{"formula": "RbKSe2", "sg": "P-62m", "xc": "hybrid DFT (HSE06)", "theoretical least direct gap [eV]": 2.19}
{"formula": "HgZnGeSe4", "sg": "I-4", "xc": "r2SCAN+rVV10", "density [g/cm³]": 6.19, "energy above competing phases [meV/atom]": 19, "cohesive energy [eV/atom]": 2.90}
{"formula": "trigonal HfZrBCl2", "sg": "P3m1, trigonal", "xc": "r2SCAN+rVV10, for the best-conducting or the mean polarisation", "photon energy at which transitions between bands give an ε2 of 1 for the best-conducting or the mean polarisation [eV]": 1.18, "energy of the lowest plasmon for the best-conducting or the mean polarisation [eV]": 20.67}
{"formula": "tetragonal AcRuGe", "sg": "P4/nmm, tetragonal", "xc": "DFT (r2SCAN)", "resistivity at 300 K [μΩ cm]": 50.3}